orthorhombic ZrCoSi₂ [Pmn2₁] by PET-OMat-S (machine-learned potential) -> volume 14.3 Å³/atom
rhombohedral In₂SeS [R3m] by PET-OMAD-S+D3(BJ) (machine-learned potential) -> volume 25.9 Å³/atom
orthorhombic GeSiO₄ [Fmmm], at 16 GPa by r²SCAN -> volume 17.1 Å³/atom
hexagonal V₁₀Sn₃Si₃ [P6̄2m], (101̄0)-plane biaxial strain: -1.2% by PET-OMAD-S (machine-learned potential) -> volume 14.5 Å³/atom